Calculated properties

r2SCAN run on intermetallic La₄Ni₂Hg₃ (P2/m) finished: La 5d PDOS at E_F (states/eV/La atom) = 0.91, La 4f PDOS at E_F (states/eV/La atom) = 0.11, Ni 3d PDOS at E_F (states/eV/Ni atom) = 0.26, Hg 5d PDOS at E_F (states/eV/Hg atom) = 0.022
r2SCAN run on intermetallic La₁₁Ag₉Au₄ (Cmmm) finished: La 5d PDOS at E_F (states/eV/La atom) = 1.13, La 4f PDOS at E_F (states/eV/La atom) = 0.13, Ag 4d PDOS at E_F (states/eV/Ag atom) = 0.060, Au 5d PDOS at E_F (states/eV/Au atom) = 0.054
r2SCAN run on Hf3In3Al2 (P-62m) finished: Hf 5d PDOS at E_F (states/eV/Hf atom) = 0.87, In 5s PDOS at E_F (states/eV/In atom) = 0.019, In 5p PDOS at E_F (states/eV/In atom) = 0.13, Al 3p PDOS at E_F (states/eV/Al atom) = 0.14
r2SCAN run on HoAuAl (Pnma) finished: Ho 5d PDOS at E_F (states/eV/Ho atom) = 0.76, Au 5d PDOS at E_F (states/eV/Au atom) = 0.081, Al 3p PDOS at E_F (states/eV/Al atom) = 0.41
r2SCAN run on intermetallic VMnPd₆ (P4/mmm) finished: V 3d PDOS at E_F (states/eV/V atom) = 1.04, Mn 3d PDOS at E_F (states/eV/Mn atom) = 0.13, Pd 4d PDOS at E_F (states/eV/Pd atom) = 0.59
r2SCAN run on intermetallic Sc₂Pt₄AlSn (Amm2) finished: Sc 3d PDOS at E_F (states/eV/Sc atom) = 0.38, Pt 5d PDOS at E_F (states/eV/Pt atom) = 0.16, Al 3p PDOS at E_F (states/eV/Al atom) = 0.41, Sn 5s PDOS at E_F (states/eV/Sn atom) = 0.034, Sn 5p PDOS at E_F (states/eV/Sn atom) = 0.25
r2SCAN run on intermetallic Sr₂IrIn₃ (P6₃/mmc) finished: Sr 4d PDOS at E_F (states/eV/Sr atom) = 0.34, Ir 5d PDOS at E_F (states/eV/Ir atom) = 0.49, In 5s PDOS at E_F (states/eV/In atom) = 0.031, In 5p PDOS at E_F (states/eV/In atom) = 0.42
r2SCAN run on intermetallic Ta₂FePd₉ (P4/mmm) finished: Ta 5d PDOS at E_F (states/eV/Ta atom) = 0.65, Fe 3d PDOS at E_F (states/eV/Fe atom) = 0.27, Pd 4d PDOS at E_F (states/eV/Pd atom) = 0.073